First-principles data

HfZrPt6 [P63/mmc]; r2SCAN; interband imaginary permittivity ε″ at 3 eV 28; interband imaginary permittivity ε″ at 5 eV 12
BaCuZnP2 [C2/m]; r2SCAN; E$_f$ -0.7 eV atom⁻¹
Ba4ZrTi3O12 [I4mm]; r2SCAN; main component V$_{zz}$ of the EFG tensor at Ba 2.67 ×10²¹ V/m²; Ba-site field-gradient asymmetry parameter 0.75; Ba quadrupolar coupling magnitude 15.2 MHz; highest nuclear quadrupole resonance frequency of barium 8.30 MHz; main component V$_{zz}$ of the EFG tensor at Zr 2.35 ×10²¹ V/m²; Zr-site field-gradient asymmetry parameter 0.00
orthorhombic Ca$_3$Ni$_2$O$_7$ [Cmc2$_1$, no. 36]; r²SCAN+U; average Bader volume of Ca 11.2 Å3; average Bader volume of Ni 6.8 Å3; average Bader volume of O 12.0 Å3
tetragonal LaPd$_2$SnSb [P4/nmm, no. 129]; r2SCAN; computed bandgap energy 0.0 eV
trigonal CsSrNpCl$_6$ [P$\bar{3}$1c, no. 163]; r²SCAN+rVV10; site-projected magnetic moment of Np 3.68 μB
Sc4MgPd5 [P4/mmm]; r2SCAN; plasma energy ħω_p 5.45 eV; √⟨v_F²⟩ 6.30 ×10⁵ m/s; product of resistivity and mean free path 10.9 ×10⁻¹⁶ Ω m²; lowest plasma frequency ω$_p$ 4.97 eV; largest intraband plasma frequency 5.68 eV; ρ$_{0λ}$ along the best axis 10.2 ×10⁻¹⁶ Ω m²
monoclinic Tl$_2$BaMoCl$_8$ [P2/m, no. 10]; r²SCAN+U+rVV10; closest Mo–Cl contact distance 2.34 angstrom; closest Tl–Cl contact distance 3.01 angstrom; closest Ba–Cl contact distance 3.09 angstrom
trigonal Ca$_3$TeSe$_2$ [P$\bar{3}$m1, no. 164]; r²SCAN+rVV10; closest Ca–Se contact distance 2.98 angstrom; closest Ca–Te contact distance 3.12 angstrom
tetragonal Y$_2$RhGa$_8$ [P4/mmm, no. 123]; r2SCAN; E$_f$ -0.6 eV atom⁻¹
monoclinic TlPb$_2$InCl$_8$ [P2/m, no. 10]; r²SCAN+rVV10; electron DOS effective mass 2.1 m_e; 300 K effective density of conduction-band states N$_C$ 7.8e+19 cm⁻³; energy separation between the two lowest conduction bands 0.97 eV; valence-band hole effective mass 1.6 m_e; hole density-of-states effective mass 3.3 m_e; VB effective density of states at 300 K 1.5e+20 cm⁻³
rhombohedral K$_2$NpTa$_3$O$_{12}$ [R$\bar{3}$m, no. 166]; r2SCAN; average Bader volume of K 23.9 Å3; average Bader volume of Np 13.2 Å3; average Bader volume of Ta 9.0 Å3; average Bader volume of O 16.2 Å3
orthorhombic Li$_4$Gd$_3$Si$_4$ [Immm, no. 71]; r2SCAN; nearest-neighbour Si–Si distance 2.37 angstrom; nearest-neighbour Li–Li distance 2.55 angstrom; closest Li–Si contact distance 2.58 angstrom; closest Gd–Si contact distance 3.04 angstrom; closest Li–Gd contact distance 3.04 angstrom
tetragonal Y$_2$PdZn$_3$Al$_4$ [P$\bar{4}$m2, no. 115]; r2SCAN; 4d-projected local density of states at the Fermi level per eV per yttrium atom 0.83; 4d-projected local density of states at the Fermi level per eV per palladium atom 0.22; 3d-projected local density of states at the Fermi level per eV per zinc atom 0.016; 3p-projected local density of states at the Fermi level per eV per aluminum atom 0.33
cubic CaScAl$_4$ [F$\bar{4}$3m, no. 216]; r2SCAN; plasma energy ħω_p 4.49 eV; √⟨v_F²⟩ 5.24 ×10⁵ m/s; product of resistivity and mean free path 13.8 ×10⁻¹⁶ Ω m²
orthorhombic Sb(SH)S [Pnma, no. 62]; r²SCAN + SOC; spin-splitting energy ΔE (VB) 0.00 meV; spin-splitting parameter α of the valence band 0.00 eV Å; conduction-band spin splitting 0.00 meV; spin-splitting coefficient α$_{CB}$ 0.00 eV Å
rhombohedral KErTe$_2$ [R$\bar{3}$m, no. 166]; r²SCAN+rVV10; valence-band separation E$_{v1}$ − E$_{v2}$ 0.00 eV
KBiP2S6 [No. 4]; r2SCAN; main component V$_{zz}$ of the EFG tensor at K 0.35 ×10²¹ V/m²; K-site field-gradient asymmetry parameter 0.86; K quadrupolar coupling magnitude 0.509 MHz; highest nuclear quadrupole resonance frequency of potassium 0.284 MHz; main component V$_{zz}$ of the EFG tensor at Bi -12.5 ×10²¹ V/m²; Bi-site field-gradient asymmetry parameter 0.63
Fe6O7F5 [Pm]; r²SCAN+U; VB effective density of states at 300 K 9.5e+19 cm⁻³; energy offset ΔE to the next same-spin valence band 0.16 eV; energy offset to the valence-band maximum of the other spin channel 0.09 eV
trigonal LiBiMnF$_6$ [P$\bar{3}$1c, no. 163]; r²SCAN+U; energy offset ΔE to the next same-spin valence band 0.11 eV
tetragonal HfTiZn$_6$ [P4/mmm, no. 123]; r2SCAN; shear modulus 43.3 GPa; tensile modulus 115 GPa; Poisson's coefficient ν 0.33; mass per unit volume 8.39 g/cm^3; incompressibility K 111 GPa; universal elastic anisotropy (A$_U$) 4.4
tetragonal BaRhGe [P4/nmm, no. 129]; r²SCAN+rVV10; shear modulus 20.5 GPa; tensile modulus 50.8 GPa; Poisson's coefficient ν 0.24; mass per unit volume 6.14 g/cm^3; incompressibility K 25.6 GPa; universal elastic anisotropy (A$_U$) 4.0
monoclinic C$_{13}$H$_{12}$F$_3$NO$_2$ [P2$_1$, no. 4]; r²SCAN + SOC; spin-splitting energy ΔE (VB) 0.00 meV; conduction-band spin splitting 0.00 meV
orthorhombic SrPtIn$_4$ [Pmma, no. 51]; r2SCAN; DOS at E$_F$ with SOC 0.35 per eV per atom